cubic CaGaInLa [F-43m]; PET-OMat-S (machine-learned potential) (remark: without LO-TO splitting); highest Γ-point phonon frequency 155 cm^-1
CaRu2P2 [I4/mmm], on the lattice of YbRu2P2; BEEF-vdW; DOS near EF (about ±0.2 eV) 0.287 states/eV per atom
monoclinic Al5AsGaP5 [Cm]; PET-OMat-S (machine-learned potential); heat of formation -0.57 eV per atom
Ca2HfZrO6 [C2/m]; optB88-vdW; atomic volume 12.7 Å3/atom